Calculated properties

## Sr$_2$CuO$_3$ (Immm)
r²SCAN results
net magnetization: 0.00 μB/atom

## YTiS3 (P21/c)
r²SCAN results
net magnetization: 0.00 μB/atom